Calculated properties

Q: What does harmonic transition-state theory on rev-vdW-DF2 give for the reaction Ru(Me-amd)2(CO)2* → Ru(Me-amd)(CO)2* + Me-amd* on Ru(10-15) precovered with 5.9 NH per nm² (1.69 nm² cell, Me-amd: N,N'-dimethylacetamidinate) (remark: this method missed its lab check on clean surfaces' barriers; the layer rearranges into a higher form than its reference, and a lower one may exist; the search may have missed a lower arrangement of the layer; may be too fast, as any rise to the separated fragments isn't counted)?
A: The log10 of the forward rate constant in s⁻¹ (200 °C) is 9.1, the log10 of the forward rate constant in s⁻¹ (300 °C) is 9.8, the log10 of the forward rate constant in s⁻¹ (400 °C) is 10.2 and the log10 of the reaction probability per collision from the gas (300 °C, if the layer doesn't block it) is 0.0.

Q: What does r2SCAN give for a Ga atom (bonded to 5 O; to 4 O without the defect; 2.45 Å from the defect) at interstitial H (charge +1; as a hydroxyl; nearest metals Ga at 2.4 Å, Ga at 2.6 Å, In at 2.8 Å, In at 3.1 Å and Zn at 3.3 Å) in amorphous InGaZnO4 of low density (5.24 g/cm³) (remark: not checked against measurements; a learned potential made the glass; includes a lasting rearrangement of the glass; without the cell's charged background, about 0.2 eV higher per unit of positive charge; with the core hole its sign may differ)?
A: The initial-state Ga 1s binding-energy shift (relative to its element's mean in the defect-free film) is 0.13 eV and the initial-state Ga 1s binding-energy shift (relative to the same atom without the defect) is 0.27 eV.

Q: What does r2SCAN molecular dynamics give for the recoil ejection of H from the surface of amorphous Si2N2O surface with 1.7 nm⁻² NH2, 3.4 nm⁻² OH and 3.4 nm⁻² NH (single trajectory, H bonded to 1 surface O atom and 1.06 Å lower than the highest atom, given 7.368 eV of kinetic energy along the outward normal, 1.18 nm² supercell, T = 0 K) (remark: a learned potential made the glass)?
A: The kinetic energy of the H along the normal (at 1.45 fs) is 6.71 eV, the kinetic energy of the H along the normal (at 3.05 fs) is 4.30 eV, the kinetic energy of the H along the normal (at 5.04 fs) is 1.70 eV, the kinetic energy of the H along the normal (at 9.26 fs) is 0.30 eV and the kinetic energy of the H along the normal (at 21.58 fs) is 0.04 eV.

Q: What does a mean-field microkinetic model on RPBE//rev-vdW-DF2 (worse than guessing on published processes) give for thermal (non-plasma) ALD of Cu onto Cu(111) with sequential Cu(hfac)2 and H2O exposures, Cu(hfac)2 first (doses: 10 Pa for 2 s then 100 Pa for 10 s, with 5 s purges, hfac: hexafluoroacetylacetonate) (remark: this model missed its lab check; the precursor already loosens a ligand as it lands; the model has no sink for the precursor's carbon, so any that stays limits growth; saturation is unsure, as dense layers rebuild the surface; no growth of Cu; that may be false, as this functional puts deposition too far uphill)?
A: The net Cu growth per cycle (100 °C) is 0.00 atoms/nm², the net Cu growth per cycle (200 °C) is 0.00 atoms/nm², the net Cu growth per cycle (300 °C) is 0.00 atoms/nm² and the net Cu growth per cycle (400 °C) is 0.00 atoms/nm².

Q: What does rev-vdW-DF2//r2SCAN+rVV10 give for the reaction Al-O-H* + SiMe3(NMe2) → Al-O-SiMe3* + HNMe2 (next cycle's ligand exchange; following O-H* + AlMe3 → O-AlMe2* + CH4 and then O-AlMe2* + H2O → O-AlMe(OH)* + CH4 and then O-AlMe(OH)* + H2O → O-Al(OH)2* + CH4; the grafted Al is bonded to one O and one OH of the surface) on OH-terminated α-cristobalite SiO2(101) with 4.9 OH nm⁻² as single silanols (1.63 nm² supercell) (remark: r2SCAN+rVV10 missed its lab check on barriers; a higher saddle may lie on the way; the barrier may be largely the molecule's release from another site; the saddle covers only a later part of the step; the starting surface has a lower form)?
A: The activation barrier (from the adsorbed state) is 1.12 eV and the transition-state energy (relative to the separated reactants) is -0.03 eV.

Task: estimate the r2SCAN result for cobalt aluminide (CoAl) (Pm-3m, No. 221) ([100] tensile test at a constant confining pressure of 4 GPa, other stresses relaxed, stress and strain measured from the hydrostatically compressed state) (remark: run without spin, though a magnetic state lies lower at the highest stress; past the first instability in r2SCAN).
Answer: true tensile stress (at 42.5% tensile strain) 42.1 GPa, true tensile stress (at 45% tensile strain) 44.5 GPa, true tensile stress (at 47.5% tensile strain) 46.5 GPa, true tensile stress (at 50% tensile strain) 48.3 GPa, true tensile stress (at 52.5% tensile strain) 49.9 GPa and true tensile stress (at 55% tensile strain) 51.0 GPa

Task: estimate the LDA result for polar o-HfO2 with 12.5% of the cations replaced by Sc and 3.12% of the O sites left vacant as compensation ((001) layer under equibiaxial strain of -2%, one Hf28Sc4O62 special quasi-random cell, domain-wall-free switching with interchange of spacer and polar sublayers) (remark: the same calculation in r2SCAN+rVV10 missed its lab check; real films switch at far lower fields).
Answer: intrinsic coercive field from the path's steepest slope (forward) 10.8 MV/cm and intrinsic coercive field from the path's steepest slope (backward) 9.8 MV/cm

Task: estimate the LAK on r2SCAN geometries result for a Ga atom (bonded to 5 O; 2.43 Å from the defect) at an O vacancy (charge 0; the missing O was bonded to 3 In and 1 Ga; nearest metals In at 1.7 Å, In at 2.0 Å, Ga at 2.4 Å, In at 2.7 Å and In at 3.6 Å) in amorphous oxide of In and Ga in the atomic ratio 3:1 (remark: such values missed their lab check; a learned potential made the glass).
Answer: quadrupole coupling C_Q of ⁷¹Ga 39.1 MHz

Task: estimate the optB88-vdW//rev-vdW-DF2 result for the reaction Ta(Cp)* + H* → Ta* + CpH* on N-terminated ε-TaN(10-11) (remark: the same calculation in rev-vdW-DF2 missed its lab check; only an estimate, as no saddle converged).
Answer: activation barrier from the separately adsorbed reactants 4.13 eV

Q: What does HSE06 give for the O(i)–H(i) center in bixbyite indium(III) oxide (total magnetic moment 1 μB for q = +2 and 0 μB for q = +1, metastable configuration at q = +1) (remark: the pair isn't bound at some charges; such values missed their lab check)?
A: The effective phonon energy (charge +2, along the +2/+1 configuration coordinate) is 32 meV, the relaxation energy (charge +1, from the geometry of charge +2) is 1.53 eV, the Huang Rhys factor (charge +1, from the geometry of charge +2) is 36 and the effective phonon energy (charge +1, along the +2/+1 configuration coordinate) is 39 meV.

Task: estimate the r2SCAN result for N diffusion along the Σ9 (221)[1-10] symmetric tilt grain boundary in bcc Mo (remark: this method missed its lab check).
Answer: activation energy including any defect formation (along [1-10]) 1.32 eV, activation energy including any defect formation (along [11-4]) 2.12 eV, activation energy in the easiest direction minus the bulk's 0.53 eV and activation energy in the easiest direction minus the bulk's, plus the segregation energy -1.86 eV

Task: estimate the HSE06 result for the point defect Ta(i) in ordered Hf0.5Zr0.5O2 (Cmmm, No. 65) (remark: a lower state may be missing; spin-orbit coupling matters here, and is left out; less sure for a partly filled d or f shell; a charge may not be stable; the carriers may be the host's own; the host's gap may be too narrow; this method missed its lab check).
Answer: transition level below conduction band (-1/-2) 0.36 eV and transition level below conduction band (-2/-3) 0.27 eV

Task: estimate the rev-vdW-DF2 result for Cl on N's site beside Cl on N's site in free-standing monolayer h-BN (remark: the same atoms are lower as another defect; such values missed their lab check).
Answer: transition level above valence band (0/-1) 3.81 eV and transition level relative to the vacuum level (0/-1) -2.17 eV

Task: estimate the r2SCAN+rVV10 result for the Wulff shape of zinc blende (F-43m) GaN (with water at a chemical potential of -1.0 eV from a free molecule's energy at 0 K, built from the faces (110)) (remark: not checked against measurements).
Answer: area share of the (110) faces 100 %

Q: What does r2SCAN ΔSCF on r2SCAN+rVV10 geometries give for a C atom (in C3H9HfNO; bonded to 3 H and N) of the adsorbed product of the step (O)2Hf(NEtMe)2* + H2O → (O)2Hf(NEtMe)(OH)* + HNEtMe (earlier: Hf(NEtMe)4 binds at O-H and loses NEtMe as HNEtMe, then the grafted group loses NEtMe as HNEtMe to another O-H) on hydroxylated (-111) face of monoclinic-phase HfO2 bearing 2.3 terminal and 2.3 bridging OH groups per square nanometer (adsorption density 0.76 nm⁻²) (remark: not checked against measurements; the product may have lower forms)?
A: The core-level C 1s binding-energy shift (relative to C bonded to 3 H and N in gaseous Hf(NEtMe)4, a mean over 4 such atoms) is -0.18 eV, the initial-state part of the C 1s shift (relative to C bonded to 3 H and N in gaseous Hf(NEtMe)4, a mean over 4 such atoms) is 0.36 eV and the final-state (screening) part of the C 1s shift (relative to C bonded to 3 H and N in gaseous Hf(NEtMe)4, a mean over 4 such atoms) is -0.54 eV.

Q: What does r2SCAN give for a single interstitial V atom in a-ZrB2 (initially placed in the largest voids and relaxed, averaged over sites) (remark: this method missed its lab check; a learned potential made the glass; other atoms move most in some hops; single hops understate the barrier to diffusion)?
A: The barrier of the easiest single hop is 1.93 eV and the solution energy at the easiest hop's saddle (against bulk V) is 2.12 eV.